ScPS4 [P-1], -1.5% (001) biaxial strain
functional: MN15
calculated band gap: 4.50 eV

CuBC4N4 [P-43m]
functional: HSE
mean electron mass: 2.45 electron masses

Na3AsS4 [Pmn21], using the Ag3AsS4 cell parameters
functional: r²SCAN
calculated smallest direct gap: 2.186 eV

RuAl2 [Fddd]
functional: HISS
volume: 13.5 Å³ per atom

TaCrIr6 [P4/mmm]
functional: MS0
density of states within about 0.2 eV of the Fermi level: 0.589 states/eV per atom
spin polarisation near the Fermi level: 23.10 %
largest spin moment on one atom: 2.093 μB

K2CdSnI6 [R3], +2% biaxial strain in the (0001) plane
functional: HSE
calculated band gap: 1.90 eV

Sc4CoAu2Ga [R-3m]
functional: HSE
volume: 18.3 Å³ per atom

CClF3 [Cmc21], P = 3 GPa
functional: DFT-LDA
remark: doubtful
mean electron mass: 2.91 electron masses